Computed values

Ge interstitial in a-W4N, initial guess: largest voids, structure relaxed, mean across sites
functional: DFT (r2SCAN)
remark: not checked against measurements; a learned potential made the glass
solution energy relative to bulk Ge: 0.66 eV

orthorhombic IrSi in No. 62, In dopant on a Si site, chemical potentials bounded by the elemental phases or spontaneous vacancy formation, competing compounds not considered
functional: RPBE on r2SCAN geometries
remark: not checked against measurements
defect formation energy of dissolved In, Ir-rich chemical potentials, bulk In reference: 0.70 eV
defect formation energy of dissolved In, Si-rich chemical potentials, bulk In reference: 2.03 eV

hexagonal TaN in No. 189, Ga dopant on a Ta site, lowest of the nonequivalent sites, elemental-reference or zero-vacancy-energy bounds for the rich limits, equilibrium with other compounds disregarded
functional: PBEsol on r2SCAN geometries
remark: not checked against measurements; may not be converged with the cell's size
defect formation energy of dissolved Ga, Ta-rich chemical potentials, bulk Ga reference: 3.09 eV
defect formation energy of dissolved Ga, N-rich chemical potentials, bulk Ga reference: 0.40 eV

tetragonal Ru2Al3 in No. 139, Pd dopant on a Ru site, chemical potentials bounded by the elemental phases or spontaneous vacancy formation, competing compounds not considered
functional: DFT (r2SCAN)
remark: not checked against measurements
defect formation energy of dissolved Pd, Ru-rich chemical potentials, bulk Pd reference: -0.31 eV
defect formation energy of dissolved Pd, Al-rich chemical potentials, bulk Pd reference: -2.23 eV